crystal  space group  case  theory  remark  result
ZnSrGe₂O₆  R3̄  -  MACE-MPA-0 (machine-learned potential)  -  bulk modulus 106 GPa
rhombohedral holmium oxide fluoride  -  -  DFT-r2SCAN  -  maximum local spin moment 3.936 μB
Gd3Se2F4  I4/mmm  -  DFT-PBEsol  -  density of states within about 0.2 eV of the Fermi energy 2.900 states/eV per atom; spin polarization P close to the Fermi level -98.23 %; modulus of rigidity (Hill average) 38.20 GPa; Hill Young's modulus EH 99.90 GPa; second-order elastic constant C11 149.1 GPa; second-order elastic constant C12 60.89 GPa
MnPt₃Fe₄  C2/m  -  DFT-PBEsol  -  formation enthalpy -0.07 eV/atom
NiPt₄RuGe₄  Amm2  -  PET-OMat-S (machine-learned potential)  without LO-TO splitting  highest-frequency Γ mode without LO–TO splitting 246 cm⁻¹
AgLi₂F₃  P3̄m1  at 6 GPa  DFT-PBEsol  -  lowest photon energy hν with α ≥ 10 μm⁻¹ 3.800 eV; reflectivity at 589 nm 9.864 %; n at 589 nm 1.916; extinction coefficient at 589 nm 0.000; n at 193 nm 1.306; extinction coefficient at 193 nm 0.673
ScGeSbSe₄  R3m  +0.8% biaxial strain in the (0001) plane  DFT (LDA)  -  density of states within about 0.2 eV of the Fermi energy 0.082 states/eV per atom; E_strain 0.848 meV per atom; mean in-plane normal stress in the tension-positive convention 0.812 GPa
Ta2Ag  Fmmm  -  WC  -  density of states within about 0.2 eV of the Fermi energy 0.685 states/eV per atom; mean Fermi velocity ⟨vF⟩ 4.455 10⁵ m/s
TiSn3SSe7  Pm  -2.4% biaxial strain in the (001) plane  MGGAC  -  density of states within about 0.4 eV of the Fermi energy 0.184 states/eV per atom
thortveitite-type scandium digermanate  -  -  DFT-r2SCAN  -  calculated energy gap 5.06 eV
AlMo₄W₂Ti  R3m  -  DFT-PBEsol  -  mean atomic volume 15.3 A^3/atom
InCr₂MoB₄  Pmmm  -  DFT-r2SCAN  -  formation enthalpy -0.20 eV/atom
AuNaKRbF₆  F4̄3m  -  DFT-PBEsol  -  density of states within about 0.2 eV of the Fermi energy 0.902 states/eV per atom
Cs₂UO₂Cl₄ (caesium uranyl chloride)  C2/m  +0.75% biaxial strain in the (001) plane  LDA+U  -  E_strain 0.261 meV per atom; mean in-plane normal stress in the tension-positive convention 0.211 GPa
ordered Sn₀.₅Ge₁.₅Pb₃  I4̄m2  -1.5% biaxial strain in the (001) plane  BLYP  -  calculated energy gap 0.00 eV
Cu₄ScAs₂  P4₂/mnm  -  optPBE-vdW  -  formation enthalpy -0.31 eV/atom
Cs2RuCl5Br  I4mm  -0.75% uniaxial strain along [100]  DFT-r2SCAN  -  density of states within about 0.2 eV of the Fermi energy 0.551 states/eV per atom; spin polarization P close to the Fermi level -100 %; maximum local spin moment 1.506 μB; E_strain 0.183 meV per atom; uniaxial stress (+ tensile, − compressive) -0.156 GPa
WTaMoCo5  Cm  -  vdW-DF-C09  -  density of states within about 0.2 eV of the Fermi energy 0.979 states/eV per atom
ZnRu₃Ta₈  P4/mmm  -  DFT-r2SCAN  -  mean atomic volume 16.5 A^3/atom
pyrite-type platinum dinitride  -  -  N12  -  calculated energy gap 1.51 eV
Sc₂AsTe  R3̄m  -  r2SCAN+SOC  -  density of states within about 0.2 eV of the Fermi energy 0.466 states/eV per atom; mean Fermi velocity ⟨vF⟩ 4.658 10⁵ m/s
Ge₇C₃  Cm  -  DFT-r2SCAN  -  average distance from the Ge site to its first coordination shell 2.226 Å
C₅H₅F₃GaN  P2₁/c  -  rVV10  -  average distance from the F site to its first coordination shell 1.808 Å
Pd₅Ni  C2/m  -  MACE-MPA-0 (machine-learned potential)  -  frequency of the lowest Γ-point optical mode (negative values denote imaginary frequencies) 82.96 cm⁻¹